Simulation summary

Task: estimate the rev-vdW-DF2 result for the band of the rock of BH2 bonded to B (mixed with the wag of H bonded to two B; one mode per cell) at the reacting site after the step Si-H* + B2H6 → Si-B2H5* + H2 on H-passivated Si(100)-2×1 surface made up of H–Si–Si–H dimers (computational cell 1.2 nm² in area) (remark: not checked against measurements; the product may have lower forms).
Answer: infrared intensity (per cell, field normal to the surface) 0.2 km/mol

Task: estimate the r2SCAN+rVV10 result for the band of the C-C stretch of CH3 bonded to C (mixed with the rock of CH3 bonded to C; the higher in wavenumber of 2 such; 2 modes per cell) at the reacting site after the step O-H* + O-Hf(NEtMe)3* → (O)2Hf(NEtMe)2* + HNEtMe (earlier: Hf(NEtMe)4 binds at O-H and loses NEtMe as HNEtMe) on amorphous SiO2 with 4.1 OH per nm² (1.5 nm² cell) (remark: not checked against measurements; one small patch, and a learned potential made the glass; the product may have lower forms).
Answer: infrared intensity (per cell, field normal to the surface) 4.9 km/mol

Q: What does r2SCAN+rVV10 give for the band of the bend of NH bonded to two Si (mixed with the antisymmetric Si-N stretch of NH bonded to two Si; the lower in wavenumber of 2 such; one mode per cell) at the reacting site after the step Ru(chd)(CO)3 → Ru(chd)(CO)2* + CO (chd = 1,3-cyclohexadiene) on β-Si3N4(0001) functionalized with NH2 at 6.0/nm² and NH at 6.0/nm² (computational cell 1.5 nm² in area) (remark: not checked against measurements; the product may have lower forms)?
A: The infrared intensity (per cell, field normal to the surface) is 13 km/mol.

Task: estimate the PBEsol result for the band of the C-H stretch of CH bonded to two C and two Ru (one mode per cell) at the reacting site after the step RuCp2 → C10H9Ru* + H* (RuCp2 dissociates at a C-H bond of a ring) on Ru(0001) with hcp-site O at one-quarter-monolayer coverage in a (2×2) arrangement (computational cell 1.0 nm² in area) (remark: not checked against measurements; the product may have lower forms).
Answer: infrared intensity (per cell, field normal to the surface) 0.0 km/mol